Simulation summary

monoclinic GaAgSe2O8 (space group C2/m), neutral O vacancy (V_O) (site 1 of 3), 48-atom supercell; r2SCAN; largest shift of a host atom: 0.280 Å
(010) orthorhombic YGe2NbO6 surface (space group Amm2), 12.4 Å slab; HISS; electron affinity: 2.91 eV
monoclinic GeSi5 (space group P2/c); r2SCAN+rVV10; energy of formation: 0.00 eV per atom
tetragonal intermetallic Ti5MoZn4 (space group P4/mmm); HSE06; density of states within about 0.2 eV of the Fermi level: 0.493 states/eV per atom
tetragonal RbAuS2 (rubidium gold sulfide) (space group P4/mbm), (101) slab, 14.5 Å slab; r2SCAN+SOC; surface energy: 0.69 J/m²
Zr4BTe4 (space group C2/m), (010) surface, 7.5 Å film; N12 (remark: doubtful: it includes the strain energy of another functional's geometry); surface energy: 1.18 J/m²
LaIr2B2C (space group I4/mmm), (100) surface, 3.8 Å film; v2-sregTM; work function: 4.15 eV
cubic RuCoGaGe (ruthenium cobalt gallium germanide) (space group F-43m), (110) slab, 10.4 Å slab; r2SCAN+rVV10; surface energy: 1.47 J/m²
monoclinic intermetallic Co4Cu7Al (space group Cm), neutral Co vacancy (V_Co) (next to 1 Al, 2 Co and 9 Cu), 36-atom supercell; PBEsol; mean outward shift of the defect site's first shell of neighbours: -0.008 Å; largest shift of a host atom: 0.102 Å
monoclinic MnAuSe4 (manganese gold selenide) (space group P2/m), Cd substitutional on Mn (Cd_Mn), x_Cd = 25%; r2SCAN; density of states within about 0.4 eV of the Fermi level: 0.359 states/eV per atom; spin polarisation near the Fermi level: -6.54 %; net spin moment of the cell: 8.21 μB; largest spin moment on one atom: 3.130 μB
(110) tetragonal intermetallic Ti2MoAl surface (space group P4/mmm), 6.8 Å slab; PBEsol; density of states within about 0.2 eV of the Fermi level: 1.130 states/eV per atom
wolframite-type scandium tantalate, Hf substitutional on Ta (Hf_Ta), x_Hf = 12.5%; r2SCAN; net spin moment of the cell: 1 μB; largest spin moment on one atom: 0.157 μB
NbRu2Al (space group Fm-3m), Ag substituting for Al, 1 in 8; TM; density of states within about 0.4 eV of the Fermi level: 0.394 states/eV per atom
monoclinic Tl2ZrBr6 (thallium zirconium bromide) (space group C2/m); optB88-vdW; energy of formation: -1.55 eV per atom
(11-20) rhombohedral cesium dibromoiodide surface (space group R-3m), 9.6 Å slab; WC; ionization potential: 5.82 eV
trigonal Ag2Ti2HfS6 (silver titanium hafnium sulfide) (space group P-31m); vdW-DF-cx (remark: doubtful: it includes the strain energy of another functional's geometry); energy of formation: -1.25 eV per atom
monoclinic Zn6S3SeTe2 (space group Cm), neutral Zn vacancy (V_Zn) (site 6 of 6), 24-atom supercell; r2SCAN; mean outward shift of the defect site's first shell of neighbours: -0.119 Å; largest shift of a host atom: 0.280 Å
triclinic Ba4Zn4P2BiSbO2 (space group P1); r2SCAN; mean electron mass: 0.27 electron masses
(100) tetragonal intermetallic Hf2Co2Au surface (space group P4/mbm), 3.5 Å slab; PBEsol; surface energy: 2.12 J/m²
monoclinic intermetallic Hf4RhPd3 (space group Pm); MS-PBEl; density of states within about 0.4 eV of the Fermi level: 0.730 states/eV per atom
orthorhombic intermetallic Mg2InY3Zn3 (space group Amm2); PET-OMAD-S (machine-learned potential); energy of formation: -0.38 eV per atom
tetragonal intermetallic HfZr4Zn (space group P4/mmm); MS-PBEl; density of states within about 0.2 eV of the Fermi level: 1.286 states/eV per atom
HfZrZn4 (space group F-43m), neutral Zr vacancy, 24-atom cell, from the pure elements; LAK (remark: doubtful: it includes the strain energy of another functional's geometry); defect formation energy: 1.48 eV
orthorhombic HfRuSi (hafnium ruthenium silicide) (space group Pnma), (100) slab, 9.5 Å slab; PBEsol; surface energy: 2.87 J/m²